Formula, Symmetry, Method, Result
Cu₃CrTe₃S, R3m, r2SCAN, elastic constant C11 64.2 GPa; elastic constant C12 24.9 GPa; elastic constant C13 20.7 GPa; elastic constant C33 50.5 GPa; elastic constant C44 14.8 GPa; elastic constant C14 -0.3 GPa
CsRb₂PuF₆, P2₁/c, r2SCAN+U, convex hull distance ΔE_hull 34 meV per atom; theoretical density 4.75 g/cc
CaPd6Bi6, Immm, r2SCAN, absorption cross section per unit volume of a small sphere in water from 400 to 700 nm 17 μm²/μm³; absorption cross section per unit volume of a small sphere in water from 700 to 1350 nm 4.5 μm²/μm³
ScFe₃, R3̄m, r2SCAN, magnetic polarization J 1.28 T; spin polarization of the density of states at the Fermi level -34 %
LaFeZr₂N₄, Cmcm, r2SCAN, ρ × λ (worst axis) 100 ×10⁻¹⁶ Ω m²
Sr₂Pd₃CuGa₄, P4̄m2, r2SCAN, real part of the dielectric constant at a wavelength of 633 nm -14; imaginary relative permittivity (2nk) at 633 nm 12
BaSe2S, Cc, r2SCAN+rVV10, EFG Vzz (Ba) -7.59 ×10²¹ V/m²; η of the EFG at Ba 0.48; magnitude of CQ(Ba) 43.3 MHz; max. NQR freq. (Ba) 22.5 MHz; EFG Vzz (S) -23.2 ×10²¹ V/m²; η of the EFG at S 0.48
KNaZnO2, C2/c, HSE06, calculated bandgap energy 3.45 eV
BaLa₂FeN₄, Cmcm, r2SCAN, highest spin moment in any atom-centred sphere 2.47 μB
KTlNpCl₆, P3̄1c, r2SCAN+rVV10, dNN(Np–Cl) 2.61 Å; dNN(K–Cl) 3.11 Å; dNN(Tl–Cl) 3.16 Å
Sr₂Cu₄InSn₃, P4̄m2, r2SCAN, Sr 4d partial density of states at the Fermi level per eV per Sr atom 0.43; Cu 3d partial density of states at the Fermi level per eV per Cu atom 0.12; In 5s partial density of states at the Fermi level per eV per In atom 0.091; In 5p partial density of states at the Fermi level per eV per In atom 0.43; Sn 5s partial density of states at the Fermi level per eV per Sn atom 0.049; Sn 5p partial density of states at the Fermi level per eV per Sn atom 0.54
SrAuGa, P6̄m2, r2SCAN, real part of the dielectric constant at a wavelength of 633 nm -8.8; imaginary relative permittivity (2nk) at 633 nm 14
Ba₂CuOsO₆, I4/mmm, r2SCAN+U, real part of the dielectric constant at a wavelength of 633 nm 7.2; imaginary relative permittivity (2nk) at 633 nm 1.1
Rb₂Cd₃SiAs₄, Cm, r2SCAN+rVV10, calculated bandgap energy 0.00 eV
Ca₂Pd₃GaGe₄, P4̄m2, r2SCAN, ωp 5.01 eV; square root of the mean-square Fermi velocity 6.70 ×10⁵ m/s; electrical resistivity times electron MFP 13.6 ×10⁻¹⁶ Ω m²; smallest principal plasma frequency 3.77 eV; plasma frequency along the direction where it is highest 5.53 eV; ρ × λ (best axis) 11.4 ×10⁻¹⁶ Ω m²
RbBe₂AlF₈, R3̄m, r2SCAN shifted to the HSE06 gap, long-wavelength refractive index 1.33; optical dielectric constant 1.77; real refractive index (589 nm) 1.33; long-wavelength Δn 0.001; Δn at 589 nm 0.001; V-number 130